Calculations on Ag2VO2(PO4) [C2/m] with HSE06 yield a formation energy per atom of -1.72 eV atom⁻¹.
With r²SCAN, we obtain for KAuTe [P63/mmc] a formation energy per atom of -0.77 eV atom⁻¹.